{"formula": "KZn2BO3Cl2", "sg": "R32", "case": "biaxially strained by +0.75% in the (0001) plane", "xc": "HSE06+BSE", "lowest direct exciton binding energy [eV]": 1.109, "excitation energy of the lowest-lying bright excitonic state [eV]": 4.832, "refractive index at 589 nm including excitonic effects": 1.676}
{"formula": "PbTa2O6 (lead metatantalate)", "sg": "P4/mmm", "xc": "LDA", "calculated lowest direct bandgap [eV]": 2.660}
{"formula": "Cd6S5Se", "sg": "Pmm2", "xc": "B1WC", "calculated lowest direct bandgap [eV]": 1.745}
{"formula": "ordered Ba1.5Ca0.5SnBi", "sg": "Fmmm", "xc": "r2SCAN+SOC", "calculated band gap [eV]": 0.00}
{"formula": "ordered AuIn0.5Al0.5SSe", "sg": "P1", "xc": "r²SCAN", "E_f [eV/atom]": -0.56}
{"formula": "InNbO4 (indium orthoniobate)", "sg": "C2/m", "xc": "PET-OMAD-S (machine-learned potential)", "θ_D^el [K]": 387.9}
{"formula": "ordered In0.25Al0.25Ga0.5As", "sg": "Amm2", "xc": "HSE", "avg. distance from Ga to its 4 NNs [angstrom]": 2.478}
{"formula": "intermetallic CaLiAuAl", "sg": "Cmc2_1", "case": "in the unit cell of CaMgAuAl", "xc": "r²SCAN", "EPC constant λ": 0.349, "electron mean free path (EMFP) at 300 K [nm]": 8.015}
{"formula": "Ba2N2Te", "sg": "C2/m", "xc": "MACE-MPA-0 (machine-learned potential)", "remark": "without LO-TO splitting", "highest Γ-point phonon frequency [cm⁻¹]": 1486}
{"formula": "TiWS2Te2", "sg": "P-6m2", "case": "+2% [11-20] uniaxial strain", "xc": "rVV10", "remark": "without LO-TO splitting", "highest Γ-point phonon frequency [cm⁻¹]": 340}
{"formula": "TiGe", "sg": "Cmcm", "xc": "WC", "mean density of states in a window of roughly ±0.4 eV centred on E_F [states/eV per atom]": 0.559}
{"formula": "B2 ScAl", "xc": "HSE", "calculated band gap [eV]": 0.00}